Computed values

| Crystal | Functional | Distance to the nearest Os atom (at its lowest site) [Å] | Height above the clean surface's outermost atom (at its lowest site) [Å] | Bader charge (at its lowest site) [e] | Magnitude of its Hirshfeld spin moment (at its lowest site) [μB] | Energy in the hcp hollow less that in the fcc hollow [eV] |
|---|---|---|---|---|---|---|
| a single O adatom on Os(0001) | r2SCAN+rVV10 | 2.03 | 1.20 | -0.96 | 0.00 | -0.450 |